Calculated properties

Co2CuAl3 [No. 123], Ni(Cu), 1 in every 4 substituted
functional: SCAN+rVV10
N(E) within ~0.4 eV of EF: 0.386 states/eV per atom

RbMnP [No. 129], H(i)^×, cell size N_atoms = 24
functional: HSE06 hybrid DFT
N(E) within ~0.4 eV of EF: 0.398 states/eV per atom
spin polarization near the Fermi level: 28.63 %

ordered PtSe1.6Te0.4 [No. 156]
functional: r²SCAN+D3(BJ)+SOC
N(E) within ~0.4 eV of EF: 0.296 states/eV per atom

MgCu2O3 [No. 59], Bi(Cu), with 6.25% bismuth
functional: r²SCAN+D3(BJ)+SOC
N(E) within ~0.4 eV of EF: 0.393 states/eV per atom

Ag3In [No. 12], N(i)^×, cell size N_atoms = 32
functional: HSE06 hybrid DFT
N(E) within ~0.4 eV of EF: 0.239 states/eV per atom

Fe5CoPd2Ni2 [No. 123], Mn(Fe) (next to 4 Co, 4 Fe and 4 Ni), with 20% manganese
functional: HSE06 hybrid DFT
N(E) within ~0.4 eV of EF: 0.341 states/eV per atom
spin polarization near the Fermi level: -41.07 %
total spin moment per cell: 20.54 μB
largest single-site spin moment (m_max): 3.741 μB

WAl12 [No. 204]
functional: HSE06 hybrid DFT
N(E) within ~0.4 eV of EF: 0.268 states/eV per atom

AuGa2Se4 [P-42m], Ge substituting for Ga, 1 in 8
functional: r2SCAN meta-GGA
N(E) within ~0.4 eV of EF: 0.419 states/eV per atom

AlIn3N3As [Pm]
functional: rev-vdW-DF2
N(E) within ~0.4 eV of EF: 0.108 states/eV per atom

Hf2V3Pt [No. 166], Pd(Pt), 1 in every 4 substituted
functional: DFT (PBEsol)
N(E) within ~0.4 eV of EF: 0.898 states/eV per atom

Hf2IrNi3Si4 [No. 115], Co(Ni) (8-fold site), 1 in every 12 substituted
functional: optB88-vdW
N(E) within ~0.4 eV of EF: 0.335 states/eV per atom

WMn2Ga [Fm-3m], neutral Mn vacancy, 32-atom cell
functional: DFT (PBEsol)
N(E) within ~0.4 eV of EF: 0.825 states/eV per atom
spin polarization near the Fermi level: -46.61 %
total spin moment per cell: 7.914 μB
largest single-site spin moment (m_max): 1.470 μB

CaY3 [No. 187], Hf(Y) (next to 12 Y), 1 in every 27 substituted
functional: HISS
N(E) within ~0.4 eV of EF: 1.212 states/eV per atom

Co2Ni3Si10 [I4/mmm], Al substituting for Si (site 3 of 3), 2.5% Al
functional: AM05
N(E) within ~0.4 eV of EF: 0.181 states/eV per atom

Ca2Co4Ge3P [No. 99], Ni(Co) (next to 2 Ge and 2 P), with 25% nickel
functional: DFT (PBEsol)
N(E) within ~0.4 eV of EF: 0.601 states/eV per atom
spin polarization near the Fermi level: -4.82 %
total spin moment per cell: 0.955 μB
largest single-site spin moment (m_max): 0.657 μB

Sc5C [R-3m], O substituting for C, 1 in 4
functional: HSE06 hybrid DFT
N(E) within ~0.4 eV of EF: 0.925 states/eV per atom

TiCu2Al [No. 225], Ga(Al), 1 in every 8 substituted
functional: DFT (PBEsol)
N(E) within ~0.4 eV of EF: 0.466 states/eV per atom

CoIrSi4 [No. 123], Pt(Ir), 1 in every 4 substituted
functional: DFT (PBEsol)
N(E) within ~0.4 eV of EF: 0.300 states/eV per atom

La2Rh3Ge [No. 166]
functional: HSE06 hybrid DFT
N(E) within ~0.4 eV of EF: 0.392 states/eV per atom

Pd3NiSi4 [Pm], neutral Ni-on-Pd antisite (site 3 of 3), 32-atom cell
functional: DFT (PBEsol)
N(E) within ~0.4 eV of EF: 0.299 states/eV per atom

C15 YbCo2
functional: BEEF-vdW
remark: 4f moments left out
N(E) within ~0.4 eV of EF: 1.168 states/eV per atom
spin polarization near the Fermi level: -68.29 %
largest single-site spin moment (m_max): 1.450 μB

ZrTi3CrC5 [No. 160], Zr(Cr)^×, cell size N_atoms = 40
functional: SOGGA
N(E) within ~0.4 eV of EF: 0.311 states/eV per atom
spin polarization near the Fermi level: 23.36 %
total spin moment per cell: 3.054 μB
largest single-site spin moment (m_max): 1.200 μB

LaYGeSe [No. 160]
functional: HSE06 hybrid DFT
N(E) within ~0.4 eV of EF: 0.187 states/eV per atom

ScCu9Ga2 [No. 12]
functional: DFT (PBEsol)
N(E) within ~0.4 eV of EF: 0.468 states/eV per atom